HSE06 + spin-orbit coupling predicts that P4Si2Sr3 [C2/c] has an undoped electrical conductivity over relaxation time along the best-conducting direction at 900 K of 0.00090 ×10¹⁸ per Ω m s, an undoped σ/τ along the second-best conducting axis at 900 K of 0.00076 ×10¹⁸ per Ω m s and an intrinsic conductivity per relaxation time σ/τ at 900 K along the least conductive axis of 0.00024 ×10¹⁸ per Ω m s.